DFT results

[PET-OMat-S (machine-learned potential)] BaMg2Bi2 [P-3m1], under uniaxial strain of +2.4% in the [0001] direction (remark: without LO-TO splitting): highest zone-center phonon = 212 cm⁻¹